Calculated properties

Formula & Space group & System & Theory & Remark & Result \\
\hline
amorphous oxide of Ga and Zn in the atomic ratio 2:1 & - & Zn atom (neighbours O at 1.96, 1.98, 1.98, 2.02 and 2.36 Å; nearest metal Ga at 3.07 Å; 2.06 Å from the defect) at an O vacancy holding one H (charge 0; as H on metal; the missing O was bonded to 2 Ga and 1 Zn; nearest metals Ga at 1.6 Å, Ga at 1.8 Å, Zn at 2.1 Å, Ga at 3.2 Å and Ga at 3.3 Å) & LAK on r2SCAN geometries & a learned potential made the glass; this form is never the stable one in HSE06 & net s spin on the atom (in its PAW sphere) -0.001 electrons; net p spin on the atom (in its PAW sphere) -0.001 electrons; net d spin on the atom (in its PAW sphere) 0.001 electrons \\
zirconium(III) nitride & Fm-3m, No. 225 & Si_N & PBEsol on r2SCAN geometries & not checked against measurements & solution energy (against bulk Si and N2) 5.78 eV \\
carbon & Fd-3m, No. 227 & W_i, neutral charge state, defect density 1×10²⁰ cm⁻³ & r2SCAN + T-matrix and Boltzmann transport & this method missed its lab check & lattice thermal conductivity at 300 K (with only the defect's force-constant change, as if it had no mass) 737 W/(m K) \\
adatom of H on free-standing puckered monolayer SnS & - & - & r2SCAN+rVV10 & such values missed their lab check & transition level above valence band (+1/-1) 0.99 eV; transition level below conduction band (+1/-1) 0.88 eV; transition level relative to the vacuum level (+1/-1) -3.96 eV \\
bare (110) face of tungsten & - & Si2Cl6 adsorbed on a full inhibitor layer of aniline (bound by aniline → C6H6N* + ½ H2; 2.0 per nm²), A = 1.48 nm² per cell & transition-state theory on rev-vdW-DF2//r2SCAN+rVV10 & not checked against measurements; with estimated vibrations & Arrhenius activation energy of molecular desorption (400 °C) 2.09 eV; log10 of the rate constant of molecular desorption in s⁻¹ (250 °C) -2.5; log10 of the rate constant of molecular desorption in s⁻¹ (400 °C) 2.0; log10 of the rate constant of molecular desorption in s⁻¹ (550 °C) 4.8 \\
amorphous In-Ga oxide (In:Ga = 1:1) & - & In atom (bonded to 5 O; 3.75 Å from the defect) at an O vacancy holding one H (charge +1; as H on metal; the missing O was bonded to 2 In and 2 Ga; nearest metals In at 2.2 Å, Ga at 2.4 Å, Ga at 2.4 Å, In at 2.8 Å and Ga at 3.4 Å) & HSE06 on r2SCAN geometries & such values missed their lab check, which had only other elements; a learned potential made the glass; the sign means little, as η is near 1 & quadrupole coupling C_Q of ¹¹⁵In -287 MHz \\
HfO2(-111) (monoclinic, hydroxylated, 2.3 terminal OH nm⁻² + 2.3 bridging OH nm⁻²) & - & F atom (bonded to C, and to Hf of the surface) of intact adsorbed CHF3, adsorbate coverage of 0.76 per nm² & r2SCAN+rVV10 & - & bond length F-C 1.39 Å; bond length F-Hf (to the surface) 2.45 Å; height above the adsorbate-free surface's top heavy atom 0.6 Å \\
SiH4 adsorbed on a bare TiC(100) slab & - & associative (non-dissociative) adsorption at 0.82 nm⁻² & r2SCAN+rVV10 & this method missed its lab check; at best metastable, as a reacted form is lower in r2SCAN+rVV10 & adsorption energy (negative if bound) -0.84 eV \\
Ruddlesden-Popper Ba2SnO4 & - & stress-free & LDA & not checked against measurements & energy relative to 1 perovskite BaSnO3 + 1 rock-salt BaO -460.3 meV per formula unit \\
adsorbate-free Ru (0001) facet & - & C atom (bonded to O and Ru, and to 3 Ru of the surface; one of 3 alike) of intact adsorbed tricarbonyl(2,3-dimethylbutadiene)ruthenium, adsorbate coverage of 0.99 per nm² & r2SCAN ΔSCF on r2SCAN+rVV10 geometries & not checked against measurements; at best metastable, as a reacted form is lower & core-level C 1s binding-energy shift (relative to C bonded to O and Ru in gaseous Ru(dmbd)(CO)3, after adding the adsorbate-free surface's work function) -2.61 eV; initial-state part of the C 1s shift (relative to C bonded to O and Ru in gaseous Ru(dmbd)(CO)3, after adding the adsorbate-free surface's work function) 0.56 eV; final-state (screening) part of the C 1s shift (relative to C bonded to O and Ru in gaseous Ru(dmbd)(CO)3, after adding the adsorbate-free surface's work function) -3.17 eV \\
6.25 cat.% Y + 6.25 cat.% Sc co-doped tetragonal Hf0.5Zr0.5O2 (P42/nmc) with compensating O vacancies on 3.12% of O sites & - & fully relaxed Hf14Zr14Y2Sc2O62 supercell, one special quasi-random structure & r2SCAN+rVV10 & - & effective coordination number of Sc 6.5; mean bond length of Sc 2.145 Å; effective coordination number of O 3.5; mean bond length of O 2.156 Å \\
InP (F-43m) with Ge on 3.12% of the P sites (6.1×10²⁰ cm⁻³) & - & periodic array of neutral dopants, at the undoped r2SCAN+rVV10 lattice, no spin-orbit coupling & LAK on r2SCAN geometries & the same calculation in HSE06 missed its lab check & calculated change in the band gap on doping (between the host-like band edges) -0.132 eV \\